DFT results

Calculations on the reaction O-H* + SiH3Cl → O-SiH2Cl* + H2 on a-SiO2 (4.1 OH/nm²) (1.45 nm² supercell, gas pressure 10 Pa) with transition-state theory on optB88-vdW//r²SCAN+rVV10 (remark: r2SCAN+rVV10 missed its lab check on sticking probabilities; one patch of a glass that a learned potential made; the slab has a lower form; with estimated vibrations) yield a log10 of the rate constant of the reaction from the adsorbed state in s⁻¹ (250 °C) of -0.6.